{"compound": "rhombohedral TiCrC2", "space_group": "#166", "method": "MACE-MPA-0 (machine-learned potential)", "second-order elastic constant C44 [GPa]": 198.1, "νH": 0.247, "longitudinal wave velocity of the polycrystalline aggregate [km s⁻¹]": 9.303, "speed of sound (shear waves, polycrystal) [km s⁻¹]": 5.389, "elastic Debye temperature θD [K]": 859.1}
{"compound": "trigonal Cs4BiTaCl12", "space_group": "#164", "method": "PET-MAD-S 1.6+D3(BJ) (machine-learned potential)", "second-order elastic constant C44 [GPa]": 6.74}